| crystal | symmetry | system | functional | remark | result |
|---|---|---|---|---|---|
| S on Si's site with added H near the interface of pseudomorphic Si0.75Ge0.25 on Si(001) | - | 3.3 Å from interface 1 on the Si0.75Ge0.25 side | HSE06 | one site in one model; this method missed its lab check | E(+1/0) − EV, with EV of Si0.75Ge0.25 0.85 eV |
| shorted metal-ferroelectric-metal structure of Pca2_1 Hf0.5Zr0.5O2(001) with Ti-terminated TiN(111) as top and bottom electrodes | - | 8 cation planes thick, ordered alloy, rock-salt TiN strained to fit the film, abrupt single-domain model, polarization counted from cubic fluorite, with Zr in place of all the outermost cations at its top interface, polarized toward the top interface | r²SCAN+rVV10 | not checked against measurements | out-of-plane internal field E_int in the film (positive if parallel to the polarization) -2.9 MV/cm |
| bixbyite In2O3 | Ia-3 | Ga on In's site next to Mo on In's site, charge +2, spin 1/2, on the In site with 6 O at a mean 2.19 Å and the In site with 6 O at a mean 2.19 Å, about C1 symmetry, nucleus: In with 6 O at 2.15 to 2.35 Å, 3.36 Å from the atom with the most spin | HSE06 | the isotropic part lacks core polarization | A_iso(¹¹⁵In) 65.8 MHz; ¹¹⁵In dipolar hyperfine coupling T (A∥ = A_iso + 2T) 0.88 MHz |
| isolated W adatom at a close-packed step edge of Rh(100) | - | - | r²SCAN+rVV10 | this method missed its lab check on barriers; the adatom is metastable, as it's lower once it enters or rearranges the surface; the program warned about an electronic state; the slab's magnetism may be an artefact | hopping activation energy on the upper side of the step, on the terrace 1.697 eV; migration barrier along the step bottom, by hopping 1.060 eV; hopping barrier for interlayer transport down the step, measured from the upper-edge site 2.154 eV; EES (hopping), descent saddle relative to terrace saddle 0.851 eV; Ea for step descent by exchange (initial state at the upper step edge) 0.376 eV; EES (exchange), descent saddle relative to terrace saddle -0.927 eV |
| clean (100) surface of germanium with p(2×2) ordering of buckled dimers | - | C atom (bonded to H, 2 C and Ru; one of 9 alike) of intact adsorbed RuCp2, 0.78 nm⁻² coverage | HSE06 ΔSCF on r²SCAN+rVV10 geometries | its lab check passed, but had no case like this; partly dissociated, with a bond stretched by over 18% | C 1s binding energy (referenced to the vacuum level of the adsorbate-free surface, calibrated to one measured line) 289.77 eV |
| ordered Hf0.5Zr0.5O2 | Pc | Ga_{Hf}-Y_{Hf}, polar orthorhombic phase, Hf and Zr in alternate (001) planes, charge -1, spin 1/2, about C1 symmetry, nucleus: O with 1 Ga at 1.95 Å, 1 Zr at 2.27 Å and 1 Y at 2.52 Å, with the most spin | r²SCAN on HSE06 geometries | a lower, rearranged state exists | nuclear quadrupole coupling constant of ¹⁷O -9.40 MHz; site spin magnetisation (Voronoi-cell integration) 0.619 electrons |
| zircon-type HfO4Si | - | substitutional vanadium on the Hf site, charge 0, spin 1/2, about D2d symmetry, nucleus: O with 1 Si at 1.63 Å, 1 V at 2.05 Å and 1 Hf at 2.27 Å, 2.05 Å from the atom with the most spin, mean of 4 alike | HSE06 | - | ¹⁷O principal hyperfine coupling constant (smallest in magnitude) 1.41 MHz; intermediate-magnitude principal value of the ¹⁷O hyperfine tensor 10.4 MHz; ¹⁷O A-tensor eigenvalue of largest magnitude 13.4 MHz; core contribution to the ¹⁷O Fermi contact term 0.62 MHz |
| reaction TaCpN* + H* → TaN* + CpH* on N-terminated ε-TaN(10-11) | - | - | RPBE//rev-vdW-DF2 | the saddle is only one stage's, and another may be higher; DFT didn't follow the whole path | transition-state energy relative to the separately adsorbed reactants 2.98 eV |
| clean monoclinic HfO2(-111) surface | - | one impact of a neutral 25 eV Ne atom, perpendicular impact, aimed 0.80 Å laterally from an O atom lying 1.2 Å beneath the top and 1.59 Å from a Hf atom 1.2 Å beneath the top, 0 K slab | r²SCAN+rVV10 on r²SCAN geometries | not checked against measurements; one trajectory, not a mean | ΔE_final of the relaxed Ne-holding slab and everything that left it, at rest, relative to the untouched slab plus free Ne 2.28 eV |
| HfO2 on GaN(0001) | - | O atom (bonded to 2 Hf at 1.90 to 1.94 Å with an angle of 142°; 0.8 Å from the defect's centre; 2.4 Å into the amorphous HfO2 from the interface at the Ga face (0001) of GaN) at an O vacancy (charge 0; 2.5 Å into the amorphous HfO2 from the interface at the Ga face (0001) of GaN) in a stack | PBEsol ΔSCF on HSE06 geometries | atoms' shifts narrowly missed their lab check; one small model of the interface; atoms move off their sites | O 1s binding energy shift with respect to the same atom without the defect -0.89 eV; initial-state contribution to the O 1s core-level shift relative to the same atom without the defect -0.77 eV; final-state relaxation contribution to the O 1s BE shift vs. the same atom with no defect -0.12 eV |
| wurtzite ZnO with Na on 4.17% of the cation sites and Al on 4.17% of the cation sites | - | stress-free, one quasi-random Zn44Na2Al2O48 cell, uniform polarization reversal through the layered hexagonal structure | r2SCAN | not checked against measurements | polarisation switching barrier 107.3 meV per formula unit; E_reversed − E_initial (dopants fixed in place) 1.4 meV per formula unit; Ps along c (ΔP/2) 84.6 μC cm⁻² |
| Si | - | Au_{Si}-S_{Si}, charge +1, spin 1, about C3v symmetry, nucleus: Si with 4 Si at 2.35 to 2.36 Å, 5.93 Å from the atom with the most spin, mean of 6 alike | PBEsol on HSE06 geometries | the ground state is unsure; the isotropic part lacks core polarization | ²⁹Si a_iso -11.2 MHz; silicon-29 dipolar hyperfine coupling constant (A∥ − A_iso)/2 -2.24 MHz |